First-principles data

| Crystal | Space group | Case | Functional | Remark | ΔE relative to the R3m ordered structure (29% unlike pairs) [meV atom⁻¹] |
|---|---|---|---|---|---|
| In7P4As3 | R3m | R3m order with 43% unlike pairs | MS0 | - | 0.264 |
| SnPb₃MgTe₅ | R3m | ordered R3m structure with 21% unlike-atom pairs | GAM | doubtful: it includes the strain energy of another functional's geometry | 1.768 |
| Zn₃Hg₄Te₇ | R3m | ordered R3m structure with 14% unlike-atom pairs | HSE | doubtful: it includes the strain energy of another functional's geometry | 0.312 |